First-principles data

monoclinic HfO2, Mo(Hf), in its lowest form at each charge by r2SCAN meta-GGA (remark: not checked against measurements) → ΔV_rel (q = -1, EF = EV) 3.6 Å3, relaxation volume in charge state -1 with the Fermi level at the conduction band minimum 2.8 Å3
gas-phase protolysis ScCp3 + HCOOH → Sc(HCOO)Cp2 + CpH by transition-state theory with Eckart tunneling on r2SCAN-D4//ωB97X-D3(BJ) (remark: the same calculation in ωB97M-V missed its lab check on rates; overstated, as the saddle lies below the reactants) → log10 of the bimolecular rate constant in cm³/(molecule·s) at 100 °C (high-pressure limit) -9.4, log10 of the bimolecular rate constant in cm³/(molecule·s) at 200 °C (high-pressure limit) -9.4, log10 of the bimolecular rate constant in cm³/(molecule·s) at 300 °C (high-pressure limit) -9.4, log10 of the bimolecular rate constant in cm³/(molecule·s) at 400 °C (high-pressure limit) -9.4
Si (space group No. 227), oxygen interstitial at the extrinsic Frank partial, Burgers vector 1/3⟨111⟩, line along ⟨110⟩, fault plane (111), core structure: 5/7 ring, with every atom fourfold, one defect per 15.4 Å of line by r2SCAN meta-GGA (remark: this method missed its lab check) → defect–dislocation interaction energy, attraction counted as positive, Fermi energy 0.16 eV above the valence band edge 1.39 eV, defect–dislocation interaction energy, attraction counted as positive, Fermi energy 0.42 eV above the valence band edge 1.39 eV
OH-terminated SiO2(101) (α-cristobalite, single silanols, 4.9 OH nm⁻²), etch step (*O)3SiBr + HF(g) → (*O)2SiBrF + *OH (HF breaking the Si-O back bond), 1.63 nm² cell by r2SCAN+rVV10 → new Si-F bond length in the product 1.59 Å, new O-H bond length in the product 0.96 Å
gas-phase dissociative ionization e⁻ + WOF4(OMe2) → WOF4⁺ + Me2O + 2 e⁻ by ωB97M-V//ωB97X-D3(BJ) (remark: not checked against measurements) → thermochemical threshold at 0 K 13.77 eV
2H-WS2 (space group P63/mmc), Ce on W's site by DD-RSH-CAM (remark: not checked against measurements) → zero-phonon transition energy for electron capture by the q = -1 defect 0.87 eV, structural relaxation energy after a defect of charge -1 captures an electron 0.03 eV, PL peak position for radiative electron capture by the -1 charge state 0.84 eV, FWHM at 300 K of the luminescence from electron capture by a centre of charge -1 0.09 eV
RuAl (space group Pm-3m), interstitial Cl by r2SCAN meta-GGA → relaxation volume in a 216-site supercell 21.5 Å3, distance from the point-defect atom to the closest aluminum atom 2.12 Å, Bader charge on the Cl point-defect atom -1.07 e
bulk cubic (Fm-3m) ZrO2 by r2SCAN+rVV10 (remark: not checked against measurements) → volume per cation 32.77 Å³, ΔE vs. bulk monoclinic (P21/c) 138.1 meV per cation
second transition state in the aqueous oxidation of the Si-Si bond of SiH-Si at a corner of a ten-atom cage cut from silicon and capped with H, as on a (111) face (a cluster model of silicon) by HO2⁻, 3 further explicit waters, etchant at 1 mol/L, multistep oxidation; at this point: Si-O forms, Si-Si breaks and O-O breaks by B3LYP-D4/C-PCM → length of the Si–Si bond to the leaving group 2.532 Å, magnitude of the unstable-mode frequency 375 cm^-1, incipient Si–O bond length 2.575 Å, angle θ between the incipient bond and the bond to the leaving group (LG) 40 degrees
CF2 on clean Si0.5Ge0.5(100)-p(2×2) with buckled dimers, coverage 0.82 per nm², intact by HSE06-D3//r2SCAN+rVV10 (remark: the same calculation in r2SCAN+rVV10 missed its lab check; one random arrangement of the alloy) → electronic adsorption energy ΔE_ads, exothermic negative -2.02 eV
(111) face of bare gold, ordered monolayer of the thiol C2H6S (R-SH → RS* + ½ H2, R = ethyl), 5.49 molecules per nm², 2 per cell by rev-vdW-DF2 (remark: this kind of calculation missed its lab check; without the metal adatoms that real thiolates bind; without the herringbone reconstruction) → height of the monolayer's topmost atom above that of the uncoated surface, excluding hydrogen atoms 4.4 Å
gaseous S(O)H2, name: dihydridooxosulfur by binary-encounter-Bethe (BEB) theory on Hartree-Fock orbitals with an ωB97M-V threshold (remark: not checked against measurements) → peak total electron-impact ionisation cross-section 5.35 Å², electron energy at the ionization cross section maximum 81 eV